Calculated properties

| Crystal | Space group | Case | Functional | Result |
|---|---|---|---|---|
| monoclinic NiV₂O₆ | C2/c | start: r²SCAN | G0W0@r2SCAN | QP gap E_g from r2SCAN-based G0W0 3.64 eV; G0W0/r2SCAN lowest spin-allowed direct bandgap 3.68 eV; exchange splitting of the conduction band minimum from G0W0 on top of r2SCAN 0.00 eV; energy separation between the spin-up and spin-down valence band maxima in single-shot GW starting from r2SCAN 0.00 eV |
| rhombohedral Zn₂Fe₃RhO₈ | R-3m | start: r²SCAN | G0W0@r2SCAN | QP gap E_g from r2SCAN-based G0W0 2.09 eV; G0W0/r2SCAN lowest spin-allowed direct bandgap 2.09 eV; exchange splitting of the conduction band minimum from G0W0 on top of r2SCAN 0.00 eV; energy separation between the spin-up and spin-down valence band maxima in single-shot GW starting from r2SCAN 0.00 eV |
| monoclinic Ni₉V₂O₁₂ | C2/m | start: r²SCAN | G0W0@r2SCAN | QP gap E_g from r2SCAN-based G0W0 1.71 eV; exchange splitting of the conduction band minimum from G0W0 on top of r2SCAN 0.07 eV; energy separation between the spin-up and spin-down valence band maxima in single-shot GW starting from r2SCAN 0.06 eV |
| cubic Li₂FeO₄ | Fd-3m | start: r²SCAN | G0W0@r2SCAN | QP gap E_g from r2SCAN-based G0W0 2.39 eV; G0W0/r2SCAN lowest spin-allowed direct bandgap 2.39 eV; exchange splitting of the conduction band minimum from G0W0 on top of r2SCAN 0.00 eV; energy separation between the spin-up and spin-down valence band maxima in single-shot GW starting from r2SCAN 0.00 eV |
| hexagonal VS | P6₃/mmc | start: r²SCAN | G0W0@r2SCAN | QP gap E_g from r2SCAN-based G0W0 1.59 eV; G0W0/r2SCAN lowest spin-allowed direct bandgap 1.64 eV; exchange splitting of the conduction band minimum from G0W0 on top of r2SCAN 0.00 eV; energy separation between the spin-up and spin-down valence band maxima in single-shot GW starting from r2SCAN 0.00 eV |